Simulation summary

Calculations on an O atom (neighbours In at 2.16 Å (which has 6 O), In at 2.17 Å (6 O), In at 2.19 Å (5 O), In at 2.20 Å (5 O); 2.98 Å from the defect) at an O vacancy (charge +2; the missing O was bonded to 2 In and 2 Zn; nearest metals In at 2.3 Å, In at 2.6 Å, Zn at 2.7 Å, Zn at 3.0 Å and Zn at 3.1 Å) in amorphous In-Ga-Zn oxide (In:Ga:Zn = 2:1:3) with DFT-r2SCAN (remark: not checked against measurements; a learned potential made the glass; without the cell's charged background, about 0.2 eV higher per unit of positive charge; with the core hole its sign may differ) yield an O 1s binding energy shift in the initial-state approximation, relative to the O mean in the pristine film of 0.75 eV and a change in the atom's initial-state O 1s binding energy on introducing the defect of 0.59 eV.
With DFT-r2SCAN, we obtain for an O atom (bonded to 3 Ga; 2.97 Å from the defect) at interstitial H (charge -1; as a hydroxyl; nearest metals Ga at 2.2 Å, In at 2.6 Å, Ga at 2.8 Å, Ga at 2.8 Å and Ga at 3.1 Å) in amorphous indium-gallium oxide (1:5 In:Ga) (remark: not checked against measurements; a learned potential made the glass; metals trap two of the electrons, and in HSE06 such forms are almost never as stable as charge +1; includes a lasting rearrangement of the glass; without the cell's charged background, about 0.2 eV higher per unit of positive charge; with the core hole its sign may differ) an O 1s binding energy shift in the initial-state approximation, relative to the O mean in the pristine film of -0.10 eV and a change in the atom's initial-state O 1s binding energy on introducing the defect of -0.63 eV.
With DFT-r2SCAN, we obtain for an O atom (bonded to 2 In and 1 Ga; 2.81 Å from the defect) at an O vacancy holding two H (charge +2; as one H on metal and a hydroxyl; the missing O was bonded to 2 Ga and 1 Zn; nearest metals Ga at 1.8 Å, Zn at 1.9 Å, Ga at 2.8 Å, Ga at 3.2 Å and In at 3.5 Å) in amorphous phase of In-Ga-Zn-O with 10:1:1 cation stoichiometry (remark: not checked against measurements; a learned potential made the glass; without the cell's charged background, about 0.2 eV higher per unit of positive charge; with the core hole its sign may differ) an O 1s binding energy shift in the initial-state approximation, relative to the O mean in the pristine film of 0.15 eV and a change in the atom's initial-state O 1s binding energy on introducing the defect of 0.17 eV.
Calculations on an O atom (neighbours Zn at 2.06 Å (which has 5 O), In at 2.07 Å (5 O), In at 2.13 Å (5 O), In at 2.52 Å (4 O); 3.06 Å from the defect) at an O vacancy holding one H (charge -1; as H on metal; the missing O was bonded to 4 In; nearest metals In at 1.9 Å, In at 2.0 Å, In at 2.3 Å, In at 2.9 Å and Zn at 3.7 Å) in amorphous In-Zn oxide (In:Zn = 5:1) with DFT-r2SCAN (remark: not checked against measurements; a learned potential made the glass; it may ionize in a larger cell; metals trap two of the electrons, and in HSE06 such forms are almost never as stable as charge +1; without the cell's charged background, about 0.2 eV higher per unit of positive charge; with the core hole its sign may differ) yield an O 1s binding energy shift in the initial-state approximation, relative to the O mean in the pristine film of -0.31 eV and a change in the atom's initial-state O 1s binding energy on introducing the defect of -0.48 eV.
Calculations on an O atom (bonded to 2 In and 1 Ga; 2.96 Å from the defect) at an O vacancy with one H 3.9 Å away (charge -1; as H on metal; the missing O was bonded to 1 In, 2 Ga and 1 Zn; the metals nearest to the vacant site are Ga at 1.8 Å, In at 2.0 Å, In at 2.2 Å, Zn at 2.5 Å and In at 3.2 Å) in amorphous phase of In-Ga-Zn-O with 1:2:1 cation stoichiometry with DFT-r2SCAN (remark: not checked against measurements; a learned potential made the glass; the structure isn't a minimum in HSE06; metals trap two of the electrons, and in HSE06 such forms are almost never as stable as charge +1; without the cell's charged background, about 0.2 eV higher per unit of positive charge; with the core hole its sign may differ) yield an O 1s binding energy shift in the initial-state approximation, relative to the O mean in the pristine film of -0.21 eV and a change in the atom's initial-state O 1s binding energy on introducing the defect of 0.18 eV.
Calculations on an O atom (bonded to 4 In; 2.65 Å from the defect) at interstitial H (charge +1; as a hydroxyl; nearest metals In at 2.4 Å, In at 2.6 Å, In at 2.7 Å, In at 2.9 Å and In at 3.0 Å) in In2O3 in the amorphous state with DFT-r2SCAN (remark: not checked against measurements; a learned potential made the glass; without the cell's charged background, about 0.2 eV higher per unit of positive charge; with the core hole its sign may differ) yield an O 1s binding energy shift in the initial-state approximation, relative to the O mean in the pristine film of 0.07 eV and a change in the atom's initial-state O 1s binding energy on introducing the defect of 0.03 eV.
With DFT-r2SCAN, we obtain for an O atom (bonded to 4 In; 3.04 Å from the defect) at an O vacancy with one H 4.1 Å away (charge -1; as H on metal; the missing O was bonded to 1 In and 2 Ga; the metals nearest to the vacant site are In at 1.6 Å, In at 1.6 Å, In at 2.9 Å, In at 3.2 Å and Ga at 3.5 Å) in amorphous In-Ga oxide (In:Ga = 2:1) (remark: not checked against measurements; a learned potential made the glass; metals trap two of the electrons, and in HSE06 such forms are almost never as stable as charge +1; without the cell's charged background, about 0.2 eV higher per unit of positive charge; with the core hole its sign may differ) an O 1s binding energy shift in the initial-state approximation, relative to the O mean in the pristine film of -0.15 eV and a change in the atom's initial-state O 1s binding energy on introducing the defect of -0.20 eV.
With DFT-r2SCAN, we obtain for an O atom (bonded to 2 In, 1 Ga and 1 Zn; 3.91 Å from the defect) at interstitial H (charge +1; as a hydroxyl; nearest metals Zn at 2.4 Å, Zn at 2.5 Å, Zn at 2.7 Å, Zn at 2.8 Å and Ga at 3.1 Å) in amorphous phase of In-Ga-Zn-O with 3:1:2 cation stoichiometry (remark: not checked against measurements; a learned potential made the glass; without the cell's charged background, about 0.2 eV higher per unit of positive charge; with the core hole its sign may differ) an O 1s binding energy shift in the initial-state approximation, relative to the O mean in the pristine film of 0.12 eV and a change in the atom's initial-state O 1s binding energy on introducing the defect of 0.02 eV.